Computed values

Crystal & System & Functional & Remark & Result \\
\hline
tetragonal (P42/nmc) HfO2 with Ti on 12.5% of the cation sites & clamped to the polar phase's (111) plane at 0% biaxial strain, in its own lowest orientation, one quasi-random Hf28Ti4O64 cell & DFT-LDA & the same calculation in r2SCAN+rVV10 missed its lab check; the tetragonal cell is distorted, and is tetragonal only on average & ΔE relative to the polar Pca2_1 film 37.3 meV per formula unit \\
HfO$_{2}$ model cluster Hf(OH)F$_{2}$-OHf(OH)$_{3}$ at the second intermediate of its hafnium–oxygen bond cleavage by H$_{3}$PO$_{4}$ in aqueous medium & 3 further explicit waters, etchant at 1 mol/L, a path on which the metal first binds the new group; at this point: with the bond whole and a new group other than water on the metal & B3LYP-D4/C-PCM & - & distance between the central Hf and the leaving O 2.311 Å \\